Calculated properties

According to LAK with a full core hole on r2SCAN geometries, an O atom (neighbours Zn at 1.93 Å (which has 3 O), In at 2.11 Å (5 O), In at 2.14 Å (5 O); 3.42 Å from the defect) at an O vacancy (charge +2; the missing O was bonded to 2 Ga and 1 Zn; nearest metals Ga at 2.2 Å, Zn at 2.3 Å, Ga at 2.6 Å, Zn at 3.0 Å and Ga at 3.3 Å) in a-InGaZnO4 at a low density of 5.24 g/cm³ (broadened by 1 eV, energy scale aligned to the experimental peak of ZnO) (remark: not checked against measurements; a learned potential made the glass; the structure isn't a minimum in HSE06; includes a lasting rearrangement of the glass) has a peak cross-section of the O K-edge absorption (1st of 4 peaks) of 0.84 Mb, a peak cross-section of the O K-edge absorption (2nd of 4 peaks) of 0.57 Mb, a peak cross-section of the O K-edge absorption (3rd of 4 peaks) of 0.69 Mb and a peak cross-section of the O K-edge absorption (4th of 4 peaks) of 0.56 Mb.